crystal	space group	theory	remark	result
NbIrS4	Pmn2_1	r2SCAN+rVV10	-	overall nucleus-to-nucleus thickness of the 2D sheet 3.30 Å; layer strain upon isolation from the bulk 0.0 %; repeat distance per layer in the bulk 5.90 Å; nearest atom-pair distance across the interlayer gap 3.48 Å
NaH2SI	Pmma	r2SCAN+rVV10	-	overall nucleus-to-nucleus thickness of the 2D sheet 6.19 Å; repeat distance per layer in the bulk 6.62 Å; nearest atom-pair distance across the interlayer gap 2.76 Å
PdP2S6	C2	r2SCAN+rVV10	-	overall nucleus-to-nucleus thickness of the 2D sheet 3.17 Å; layer strain upon isolation from the bulk 0.0 %; repeat distance per layer in the bulk 6.45 Å; nearest atom-pair distance across the interlayer gap 3.77 Å
PtPSe4	C2/m	r2SCAN+rVV10	-	overall nucleus-to-nucleus thickness of the 2D sheet 2.88 Å; repeat distance per layer in the bulk 5.89 Å; nearest atom-pair distance across the interlayer gap 3.61 Å
La2FeCo	R3m	r2SCAN+rVV10	-	overall nucleus-to-nucleus thickness of the 2D sheet 3.79 Å; layer strain upon isolation from the bulk 0.7 %; repeat distance per layer in the bulk 7.33 Å; nearest atom-pair distance across the interlayer gap 4.17 Å
Ta2NbSe6	C2/m	r2SCAN+rVV10	-	overall nucleus-to-nucleus thickness of the 2D sheet 3.42 Å; repeat distance per layer in the bulk 6.42 Å; nearest atom-pair distance across the interlayer gap 3.63 Å
AsP3	Pm	r2SCAN+rVV10	-	overall nucleus-to-nucleus thickness of the 2D sheet 1.33 Å; repeat distance per layer in the bulk 3.29 Å; nearest atom-pair distance across the interlayer gap 2.83 Å
Ba6Pd2As	C2/m	r2SCAN+rVV10	-	overall nucleus-to-nucleus thickness of the 2D sheet 3.38 Å; repeat distance per layer in the bulk 7.75 Å; nearest atom-pair distance across the interlayer gap 4.90 Å
Tl2Te2O5	P2_1/c	r2SCAN+rVV10	-	overall nucleus-to-nucleus thickness of the 2D sheet 6.32 Å; repeat distance per layer in the bulk 6.38 Å; nearest atom-pair distance across the interlayer gap 3.24 Å
MoO2F2	Pmc2_1	r2SCAN+rVV10	The exfoliation energy lies outside the usual range, so it may be wrong	overall nucleus-to-nucleus thickness of the 2D sheet 3.55 Å; layer strain upon isolation from the bulk 0.0 %; repeat distance per layer in the bulk 6.38 Å; nearest atom-pair distance across the interlayer gap 2.83 Å
ordered AuSe0.5S0.5	Cm	r2SCAN+rVV10	-	overall nucleus-to-nucleus thickness of the 2D sheet 2.60 Å; repeat distance per layer in the bulk 4.00 Å; nearest atom-pair distance across the interlayer gap 3.42 Å
AsTeS2	P1	r2SCAN+rVV10	-	overall nucleus-to-nucleus thickness of the 2D sheet 2.76 Å; repeat distance per layer in the bulk 5.85 Å; nearest atom-pair distance across the interlayer gap 3.38 Å
Ga2Se5	C2/m	r2SCAN+rVV10	-	overall nucleus-to-nucleus thickness of the 2D sheet 3.52 Å; repeat distance per layer in the bulk 6.18 Å; nearest atom-pair distance across the interlayer gap 3.71 Å
BN	P6_3/mmc	r2SCAN+rVV10	-	overall nucleus-to-nucleus thickness of the 2D sheet 0 Å; layer strain upon isolation from the bulk 0.0 %; repeat distance per layer in the bulk 3.29 Å; nearest atom-pair distance across the interlayer gap 3.29 Å
MnIrSe4	P2/m	r2SCAN+rVV10	-	overall nucleus-to-nucleus thickness of the 2D sheet 3.00 Å; layer strain upon isolation from the bulk -3.1 %; repeat distance per layer in the bulk 5.30 Å; nearest atom-pair distance across the interlayer gap 3.24 Å
CdIn2Br2Cl2	C2/m	r2SCAN+rVV10	-	overall nucleus-to-nucleus thickness of the 2D sheet 4.07 Å; repeat distance per layer in the bulk 6.82 Å; nearest atom-pair distance across the interlayer gap 3.60 Å
In2S5	C2/c	r2SCAN+rVV10	-	overall nucleus-to-nucleus thickness of the 2D sheet 14.60 Å; layer strain upon isolation from the bulk 0.0 %; repeat distance per layer in the bulk 16.90 Å; nearest atom-pair distance across the interlayer gap 3.09 Å
BaSrPdAl	R3m	r2SCAN+rVV10	-	overall nucleus-to-nucleus thickness of the 2D sheet 4.17 Å; layer strain upon isolation from the bulk 2.0 %; repeat distance per layer in the bulk 8.54 Å; nearest atom-pair distance across the interlayer gap 4.80 Å
RhTeBr	P3m1	r2SCAN+rVV10	-	overall nucleus-to-nucleus thickness of the 2D sheet 2.95 Å; layer strain upon isolation from the bulk -0.2 %; repeat distance per layer in the bulk 6.24 Å; nearest atom-pair distance across the interlayer gap 3.93 Å
Tl2SrO2	R-3m	r2SCAN+rVV10	-	overall nucleus-to-nucleus thickness of the 2D sheet 5.92 Å; layer strain upon isolation from the bulk -0.4 %; repeat distance per layer in the bulk 9.15 Å; nearest atom-pair distance across the interlayer gap 3.87 Å
MnC10O2N8H8	P-1	r2SCAN+rVV10	-	overall nucleus-to-nucleus thickness of the 2D sheet 5.12 Å; repeat distance per layer in the bulk 6.14 Å; nearest atom-pair distance across the interlayer gap 2.35 Å
LiVP2Se6	C2	r2SCAN+rVV10	-	overall nucleus-to-nucleus thickness of the 2D sheet 3.31 Å; repeat distance per layer in the bulk 6.65 Å; nearest atom-pair distance across the interlayer gap 3.88 Å
SrBiS2F	P4/nmm	r2SCAN+rVV10	-	overall nucleus-to-nucleus thickness of the 2D sheet 10.66 Å; layer strain upon isolation from the bulk -0.2 %; repeat distance per layer in the bulk 13.91 Å; nearest atom-pair distance across the interlayer gap 3.37 Å
ordered Ba0.5Sr0.5RuSi	P4mm	r2SCAN+rVV10	-	overall nucleus-to-nucleus thickness of the 2D sheet 4.95 Å; layer strain upon isolation from the bulk 0.0 %; repeat distance per layer in the bulk 8.86 Å; nearest atom-pair distance across the interlayer gap 4.83 Å